* chalcopyrite copper gallium diselenide in No. 122, under 2 GPa pressure: DFT-PBEsol relative change in volume ΔV/V_0 -2.599 %
* tetragonal KScNb2O6 in No. 123, under 10 GPa pressure: DFT-PBE relative change in volume ΔV/V_0 -4.889 %
* tetragonal HfSnO4 in No. 123, under 12 GPa pressure: DFT-r2SCAN relative change in volume ΔV/V_0 -4.247 %
* hexagonal Mg4Ga2O7 in No. 194, under 4 GPa pressure: DFT-PBEsol relative change in volume ΔV/V_0 -2.536 %